Within rev-vdW-DF2, C2H5 adsorbed on Rh(111) precovered with 1.9 acac per nm² (1.57 nm² cell, acac: acetylacetonate) is found to have a net QTAIM charge on the adsorbate of -0.08 e, a ΔΦ$_{ads}$ of -0.05 eV and a highest-frequency harmonic mode of the adsorbate of 3004 cm^-1.

Within ωB97M-V//ωB97X-D3(BJ), the gas-phase reaction RuCp2 + Si(OH)(OSiH3)3 → RuCp(OH) + Si(OSiH3)3(cyclo[CHCHCHCHCH]) (second reactant: a molecular model of a lone silanol; surface modeled: silica) (remark: another of the model's groups binds in the highest saddle, which may lie too low) is found to have a ratio of the Eckart tunneling-corrected to the uncorrected rate constant for the highest TS at 100 °C of 1, a ratio of the Eckart tunneling-corrected to the uncorrected rate constant for the highest TS at 200 °C of 1, a ratio of the Eckart tunneling-corrected to the uncorrected rate constant for the highest TS at 300 °C of 1 and a ratio of the Eckart tunneling-corrected to the uncorrected rate constant for the highest TS at 400 °C of 1.

Within ωB97M-V/SMD//B3LYP-D4 with no outer waters, the water-solvated [Ce(C$_2$H$_4$NO$_2$)$_2$(OH)(H$_2$O)$_3$] complex (dodecahedral, doublet, ligand bound by 2 amine N and 2 carboxyl O; ligand, in any protonation state: glycinate) is found to have a smallest Wiberg index between cerium and a coordinated carboxyl oxygen of 0.40, a largest cerium–carboxyl oxygen Wiberg bond order of 0.43, a minimum ligand amine N–Ce bond order (Wiberg) of 0.30, a highest Ce–amine N Wiberg bond index to the ligand of 0.31, a Ce–hydroxido Wiberg BO of 0.68 and a minimum Ce–water Wiberg bond order of 0.20.

the reaction NbH3Cp2(g) + 13/3 SiH2I2(g) → NbSi2(s) + cyclo[CH(SiH3)CHCHCHCH](g) + 5/3 CH3CCH(g) + 4/3 SiI2(g) + 1/2 H2(g) + 6 HI(g) was studied in CCSD(T) with measured sublimation enthalpies and rev-vdW-DF2's formation energy of the solid, where its reaction enthalpy at 298 K equals 6.55 eV.

ZrSi$_2$ thermal ALD on ZrSi$_2$(021), Si-terminated (axes c < a < b), ZrI$_4$ dose followed by SiH$_3$Cl dose (doses: 10 Pa for 2 s then 100 Pa for 10 s, with 5 s purges) was studied in a mean-field microkinetic model on RPBE//rev-vdW-DF2 (worse than guessing on published processes) (remark: this model missed its lab check; some by-products' volatility is assumed; no growth of ZrSi2; that may be false, as this functional puts deposition too far uphill), where its net Si gain per ALD cycle at a substrate temperature of 400 °C equals 0.017 atoms/nm² and its net Zr gain per ALD cycle at a substrate temperature of 400 °C equals 0.017 atoms/nm².

Within LAK on r²SCAN geometries, a Ga atom (bonded to 5 O; 3.56 Å from the defect) at interstitial H (charge +1; as a hydroxyl; nearest metals Ga at 2.3 Å, Ga at 2.4 Å, In at 2.8 Å, Ga at 3.0 Å and Ga at 3.0 Å) in a-In-Ga-O (cation ratio In:Ga = 1:2) (remark: such values missed their lab check; a learned potential made the glass; the sign means little, as η is near 1) is found to have a ⁷¹Ga C_Q of 9.5 MHz.

Within DFT-r2SCAN, a Si dopant on an Al site complexed with a C dopant on an O site in α-aluminium oxide [R-3c] (charge +1, C1 symmetry, local vibrational mode: the only one, shared by the defect's C and Si) (remark: its lab check passed, but had no case like this) is found to have a harmonic frequency of 946 cm^-1, a harmonic LVM frequency ω with ³⁰Si instead of ²⁸Si as the defect Si atom of 939 cm^-1 and a harmonic frequency with ¹³C substituted for ¹²C at the defect C atom of 921 cm^-1.

The band of the symmetric Hf-O stretch of O bonded to C and Hf (mixed with the O-C stretch of CH3 bonded to O; one mode per cell) at the reacting site after the step O-Hf(OMe)3* + H2S → O-Hf(OMe)2(SH)* + MeOH (earlier: Hf(OMe)4 monomer binds at O-H and loses OMe as MeOH) on hydroxylated α-cristobalite SiO$_2$(101) (single silanols, 4.9 OH/nm²) (in-plane cell area of 1.6 nm²) was studied in DFT-PBEsol (remark: such values missed their lab check in r2SCAN+rVV10; the product may have lower forms; less sure, as it couples to atoms that were held), where its harmonic vibrational frequency equals 493 cm^-1.